formula  symmetry  system  functional  result
Ba2TiAs3  No. 63  -  r2SCAN+rVV10  ΔHf -1.3 eV/atom
Ti4NiGaN2  No. 187  -  r²SCAN  minimum Ti–N interatomic distance 2.07 Å; minimum Ti–Ni interatomic distance 2.59 Å; minimum Ti–Ga interatomic distance 2.77 Å
ScMgPtAu  No. 216  197Au Mössbauer spectrum  r²SCAN  nuclear quadrupole splitting of Au 0.00 mm/s
Pd2CuAu2  No. 12  -  r²SCAN  interband ε2 averaged over 800–2500 nm 36